Computed values

formula, symmetry, functional, result
YTa6Sn6, P6/mmm, DFT-r2SCAN, ρλ along the worst axis 83.9 ×10⁻¹⁶ Ω m²
Co2GaGe, P4/mmm, DFT-r2SCAN, interband part of Im ε(ω) at a photon energy of 3 eV 8.3; interband part of Im ε(ω) at a photon energy of 5 eV 14
Pb2CuO2BrCl, Cm, DFT-HSE06, max abs(m) in Cu atomic spheres 0.69 Bohr magnetons
Y2Zn3Ga5, Ibam, DFT-r2SCAN, interband part of Im ε(ω) at a photon energy of 3 eV 20; interband part of Im ε(ω) at a photon energy of 5 eV 7.6